First-principles data

When Mn3Li5F12 (P-1) is calculated with r2SCAN meta-GGA, the volume is 10.3 A^3/atom.